Task: estimate the r2SCAN result for Nb$_5$Ge$_3$B [P6$_3$/mcm, No. 193].
Answer: percent expansion of the a axis for 1% volume expansion 0.31 and percent change in lattice parameter c per 1% change in volume 0.39